Computed values

Within rev-vdW-DF2, the transition state for diffusion of F into the Al-terminated γ-TiAl(110) surface (indices of the four-atom cell, 1.5 F atoms/nm², between its most stable site on the surface and that up to 2.15 Å deep) is found to have a Δz of F from the topmost clean-surface atoms (positive outward) of -1.92 Å, a distance from the fluorine atom to its nearest aluminum neighbor of 1.83 Å, a distance from the fluorine atom to its nearest titanium neighbor of 1.97 Å and a q_Bader(F) of -0.99 e.
subsurface interstitial F under the Ni/Si-terminated NiSi(111) surface (axes b < a < c, the most weakly bound atom of an adsorbed layer of 10.4 F atoms/nm² (8 per cell), with the others left on the surface, most stable site up to 2.15 Å deep) was studied in rev-vdW-DF2 (remark: metastable, as a structure with another adatom moved lies lower), where its Δz of F from the topmost clean-surface atoms (positive outward) equals -1.87 Å, its distance from the fluorine atom to its nearest silicon neighbor equals 1.74 Å, its distance from the fluorine atom to its nearest nickel neighbor equals 1.94 Å, its d(F–F) to the nearest other atom of the adlayer equals 3.96 Å and its q_Bader(F) equals -0.89 e.
subsurface F interstitial in Ru(0001) (areal fluorine concentration 1.7 nm⁻², lowest-energy configuration with the atom 2.15–4.3 Å below the surface) was studied in rev-vdW-DF2, where its Δz of F from the topmost clean-surface atoms (positive outward) equals -3.42 Å, its distance from the fluorine atom to its nearest ruthenium neighbor equals 1.97 Å and its q_Bader(F) equals -0.67 e.
subsurface F interstitial in Al(111) (2.0 × 10¹⁴ F atoms/cm², most stable position down to a depth of 2.15 Å) was studied in rev-vdW-DF2, where its Δz of F from the topmost clean-surface atoms (positive outward) equals -1.50 Å, its distance from the fluorine atom to its nearest aluminum neighbor equals 2.08 Å and its q_Bader(F) equals -1.12 e.